Calculated properties

r2SCAN+rVV10 predicts that an N atom (in C4H13N2Si; bonded to 2 C and Si; accepting an H bond from N; one of 2 alike) of the adsorbed product of the step N-H* + SiH(NMe2)3 → N-SiH(NMe2)2* + HNMe2 on TiN(111), with a full layer of NH in the places of the next N (coverage 1.08 per nm²) (remark: an idealized termination; the product may have lower forms) has a N–C bond length of 1.45 Å, a N–Si bond length of 1.76 Å, a H···acceptor distance of the hydrogen bond accepted from N of 2.30 Å and a z − z(top heavy atom of the adsorbate-free surface) of 2.6 Å.
ωB97M-V//r2SCAN+rVV10 gives SiMe3(NHSiMe3) adsorbed on GaN(0001), with OH on three in four of the top Ga atoms and H2O on the rest (coverage 0.95 per nm², intact) (remark: not checked against measurements; the slab has an unscreened polarization field; the surface is metastable, as it has a lower form) a ΔE_ads (negative means binding) of -0.66 eV.
DD-r2SCAN gives V_Si-B_Si in zinc blende Si0.5Ge0.5 (an ordered alloy, net spin 1 μB at charge -2 and 0 μB at charge -3) (remark: the spin is unsure; the same atoms are lower as another defect; a lower electronic state was found; the pair isn't bound at some charges; a real capture probably passes through an excited state; from an extrapolated curve; such barriers missed their lab check, and real ones can be far lower) a classical hole capture barrier at charge -3 from the configuration coordinate diagram of 1.60 eV.
r2SCAN-D4//ωB97X-D3(BJ) gives the gas-phase dissociative ionization e⁻ + Ti(C5Me5)H3 → TiH3 + C5Me5⁺ + 2 e⁻ (remark: not checked against measurements) a 0 K thermochemical threshold energy of 10.52 eV.
HISS predicts that a regular C-C bond with added H and OH near the interface of SiO2 on the polar faces of 4H-SiC (model 4) (1.1 Å into the 4H-SiC from interface 1, the Si face, (0001), of 4H-SiC against SiO2) (remark: one site in one model; a lower structure may be missing; the passivant doesn't stay bonded at the defect; the defect moves or rebonds away from this site; its depth differs with its charge; not checked against measurements) has a binding energy (positive if bound) relative to a free H atom and a free OH radical (charge -1 before and after) of 5.20 eV.
r2SCAN+rVV10//rev-vdW-DF2 gives the reaction cyclo[C(CH2CH3)CH2CH2CHCH]* → EtCpH* + H* on Al/Ru-terminated RuAl(110) (EtCpH: 1-ethylcyclopentadiene) (remark: the same calculation in rev-vdW-DF2 missed its lab check; the slab's lower magnetic state isn't used) an activation energy from the adsorbed reactant of 0.19 eV.
r2SCAN+rVV10 gives the reaction Te-O + NH3 → Te-NH2 + H-O of one molecule with one Te-O bond in glassy TeO2 (at one 2.03 Å bond picked as typical, with the attacked Te bonded to 4 O, and the leaving O to 2 Te at an angle of 123° to the bond) (remark: not checked against measurements; a learned potential made the glass; other bonds change too) an insertion energy of the intact molecule from the gas phase to a site beside the bond in the empty glass of -0.20 eV.
PBEsol ΔSCF on r2SCAN+rVV10 geometries predicts that a surface Zr atom (bonded to 7 O, and to S of the adsorbate; 1.5 Å below the adsorbate-free surface's top heavy atom) beside reacted MeSH (split into CH3S (on Zr) and H (on O)) on clean m-ZrO2(-111) (coverage 0.75 per nm²) (remark: its lab check passed, but had no case like this; its calibration, in a metal, may not carry over; other products may be lower; less sure for a transition metal in a compound) has a BE(Zr 3d5/2) relative to E_vac of the surface prior to adsorption (single-line experimental calibration) of 186.43 eV.
r2SCAN+rVV10 gives the removal of one surface atom as GeCl4(g) on Cl-terminated Ge(111) (one Cl per top Ge atom) with 9.6 Cl per nm² additionally adsorbed (1.25 nm² cell) (remark: not checked against measurements; a rebuilt layer, which a real surface needn't reach; an upper bound) a removal energy at the easiest site found, with any ligands taken from the surface of 2.23 eV.
rev-vdW-DF2 predicts that the reaction Si2Cl6* → SiCl2SiCl3* + Cl* on Si-terminated IrSi(011) (axes b < a < c) precovered with 7.6 Cl per nm² (1.57 nm² cell) (remark: this method missed its lab check on clean surfaces' barriers; the layer rearranges into a higher form than its reference, and a lower one may exist) has an activation energy from the adsorbed reactant of 2.42 eV, a TS energy vs. gas-phase reactant of 2.00 eV and a TS energy shift, covered minus clean surface, gas-referenced of 1.88 eV.
a mean-field microkinetic model on RPBE//rev-vdW-DF2 (worse than guessing on published processes) gives thermal Ir ALD on Ir(100) (Ir(hfac)(CO)2/purge/Si2H6/purge) (doses: 10 Pa for 2 s then 100 Pa for 10 s, with 5 s purges, hfac: hexafluoroacetylacetonate) (remark: this model missed its lab check; the model has no sink for the precursor's carbon, so any that stays limits growth; no growth of Ir, with solid Ir3Si4 favoured; that may be false, as this functional puts deposition too far uphill) a net Ir GPC at 200 °C of 0.00 atoms/nm², a net Ir GPC at 300 °C of 0.00 atoms/nm² and a net Ir GPC at 400 °C of 0.00 atoms/nm².
DD-PBE0 on HSE06 geometries gives Si_Hf-Al_Hf in ordered Hf0.5Zr0.5O2 (Pc) (polar orthorhombic phase, Hf and Zr in alternate (001) planes, charge 0, spin 1/2, about C1 symmetry, nucleus: Si with 4 O at 1.67 to 1.70 Å, part of the defect, 2.86 Å from the atom with the most spin) (remark: a lower, rearranged state exists) a spin-up minus spin-down electron count in the atom's Voronoi cell of -0.001 electrons.
ωB97M-V//r2SCAN+rVV10 predicts that the reaction HfCl3* + F* + HCl(g) → HfCl4* + HF(g) at a top Hf atom (originally bonded to 6 F) on HfF4 (-111) surface (1.78 nm² cell) (remark: not checked against measurements; a state may be metastable) has a reaction energy ΔE for taking up the ligand of 0.76 eV.
r2SCAN+rVV10 predicts that 4H-SiC(11-20), clean before adsorbing 11.2 H nm⁻² (1.07 nm² cell) has a mean Bader charge of added H bonded to 1 C of 0.04 e and a mean H-C bond length for added H bonded to 1 C of 1.098 Å.
rev-vdW-DF2 gives the surface reaction TaI5_ad → TaI4_ad + I_ad on Si-terminated TaSi2(10-12) in the presence of 7.9 coadsorbed Cl per nm² (1.53 nm² cell) (remark: this method missed its lab check on clean surfaces' barriers; the surface itself rearranges; counts from the reactant's rearranged layer; the top may be too high, as its layer is in a higher form than the reactant's; may include a further rebuilding of the surface; any barrier to entering the layer is left out; only an estimate, as no saddle converged) a TS energy vs. gas-phase reactant of 0.26 eV.
r2SCAN with HSE06 band edges gives Y on Al's site in MgAl2O4 spinel (Fd-3m) (in the growth that favours it most, with chemical potentials relative to the elements of -1.54 eV for Y and -0.12 eV for Al) (remark: not converged with the cell's size; not checked against measurements) a formation energy E_f of the defect with charge 0 for a Fermi level at the top of the valence band of 2.24 eV, a formation energy E_f of the defect with charge -1 for a Fermi level at the top of the valence band of 9.85 eV and a defect formation energy E^f for a mid-gap Fermi level of 2.24 eV.